[DFT (PBEsol)] pyrite-type zinc diselenide: enthalpy of formation = -0.34 eV atom⁻¹
[HSE06 hybrid DFT] Ag2ZnGeTe4 (I-4, No. 82): enthalpy of formation = -0.28 eV atom⁻¹
[r²SCAN0] Lu8Y7ScO24 (P-3m1, No. 164): enthalpy of formation = -3.81 eV atom⁻¹
[r2SCAN meta-GGA] Mg3Au6Zn (P21/m): enthalpy of formation = -0.45 eV atom⁻¹